Simulation summary

At the DD-PBE0 on HSE06 geometries level, N on O's site next to Na on Mg's site in MgO in Fm-3m (charge +1, spin 1/2, about Cs symmetry, nucleus: O with 6 Mg at 2.09 to 2.17 Å, 2.7 Å from the atom with the most spin, mean of 2 alike) (remark: this charge is never the stable one; the sign means little, as η is near 1) shows a ¹⁷O NQCC of 0.78 MHz.
According to harmonic transition-state theory on rev-vdW-DF2, the reaction Ni(CO)* → Ni* + CO* on Ni/Si-terminated NiSi(010) (axes b < a < c) (remark: this method missed its lab check on barriers; the surface itself rearranges; no saddle was found on the path) has a log10 k$_{fwd}$ (s⁻¹) at 200 °C of 7.9, a log10 k$_{fwd}$ (s⁻¹) at 300 °C of 8.9, a log10 k$_{fwd}$ (s⁻¹) at 400 °C of 9.6 and a log10 of the site-normalized backward rate constant in s⁻¹ at unit coverages, 300 °C of 13.0.
According to DD-PBE0 on r²SCAN geometries, an Ir atom inserted into amorphous LaAlO$_{3}$ (q = +2, midgap Fermi level, mean over the most stable site in each supercell) (remark: not checked against measurements; a learned potential made the glass) has an E$_{sol}$ (ref. free Ir atom) of -3.79 eV.
At the HSE06 on r²SCAN geometries level, an In atom (bonded to 6 O; 3.99 Å from the defect) at an O vacancy (charge 0; the missing O was bonded to 3 In and 1 Zn; nearest metals Zn at 1.6 Å, In at 2.1 Å, In at 2.3 Å, In at 2.8 Å and In at 2.9 Å) in amorphous indium gallium zinc oxide with an atomic ratio of In:Ga:Zn = 5:1:6 (remark: such values missed their lab check, which had only other elements; a learned potential made the glass) shows a ¹¹⁵In nuclear quadrupole coupling constant (C_Q) of 182 MHz.
At the PBE0-D4//rev-vdW-DF2 level, the sublimation Li2(C11H26N3)2(s) → Li2(C11H26N3)2(g) (C11H26N3 has SMILES CN(C)CCN(C)CC[N-]C(C)(C)C) (molecular crystal, space group P21/c, 4 formula units per primitive cell, an ordered model of a disordered crystal) (remark: the same calculation in rev-vdW-DF2 missed its lab check on differences between like compounds) shows a static sublimation energy without vibrational contributions of 107.2 kJ mol⁻¹, a ΔH$_{sub}$(298 K) estimated as ΔE$_{static}$ − 2RT of 102.2 kJ mol⁻¹ and a dispersion component (D4) of the static energy of sublimation of 123.6 kJ mol⁻¹.
At the rev-vdW-DF2 level, the reaction Rh(acac)3* → Rh(CH$_{3}$C(O)CHC(CH$_{2}$)O)(acac)2* + H* on Rh(211) precovered with 10.1 H per nm² (1.78 nm² cell, acac: acetylacetonate) (remark: this method missed its lab check on clean surfaces' barriers; any barrier to entering the layer is left out) shows a transition-state level on the energy profile, with the gas-phase reactant as zero of -1.50 eV.
At the LAK on r²SCAN geometries level, an O atom (neighbours Ga at 1.85 Å (which has 4 O), Ga at 1.89 Å (4 O), Ga at 2.07 Å (5 O); 2.68 Å from the defect) at interstitial H (charge -1; as H on metal; nearest metals Ga at 1.6 Å, Ga at 2.3 Å, Ga at 3.0 Å, Ga at 3.1 Å and Ga at 3.2 Å) in amorphous Ga2O3 (remark: such values missed their lab check; a learned potential made the glass; usually not the lowest form at this charge) shows a C_Q (e²qQ/h) of ¹⁷O of 5.32 MHz and an EFG asymmetry parameter η of 0.36.
According to rev-vdW-DF2, a single Mn adatom on a free monolayer of MoS2, with one top S in 16 missing (unreacted with the surface) (remark: the same calculation in r2SCAN+rVV10 missed its lab check) has an adatom adsorption energy vs. free atom, sign chosen so that positive means bound of 3.38 eV.
At the RPBE on r²SCAN geometries level, the recoil ejection of AlF from the surface of clean Al(100) + 9.4 F/nm² (entire AlF fragment knocked perpendicularly away from the surface, initially held by 4 Al–F bonds with its Al atom 2.09 Å lower than the highest atom, lateral cell area 1.27 nm², 0 K) (remark: the same calculation in r2SCAN missed its lab check on differences between elements' cohesive energies) shows an unrelaxed removal energy of neutral AlF (all atoms fixed) of 5.72 eV.
At the HSE06 level, an O vacancy with 2 N in place of 2 O beside it near the interface of orthorhombic HfO2(100) on amorphous SiO2 (0.7 Å into the orthorhombic HfO2 from interface 1) (remark: one site in one model; involves a charge at which two N have bonded as N2 or its anion; the defect moves or rebonds away from this site) shows a M$_{tot}$ (spin) for charge state +2 of 0.00 μ_B.
At the RPBE on rescaled r²SCAN geometries level, an excess nitrogen atom in a-Ir$_{45}$Ta$_{55}$ (in one cell, at the highest saddle of the easiest endless path, with nearby atoms Ta 1.98, Ir 2.05, Ta 2.12, Ta 2.37 Å away, without zero-point energy) (remark: not checked against measurements; for H in metallic glasses such barriers are mostly above the measured ones; a learned potential made the glass) shows a permeation activation energy (per atom, referenced to gas-phase N$_{2}$) of 0.89 eV and an E$_{a}$ for diffusion of 3.21 eV.
At the optB88-vdW//PBE0-D3(BJ) level, the gas-phase reaction cyclo[CH2CH2CHCHCHCHCHCH] → cyclo[CCCH2CH2CHCHCHCH] + H2 (remark: not checked against measurements) shows a 298 K enthalpy of reaction of 121.3 kJ mol⁻¹.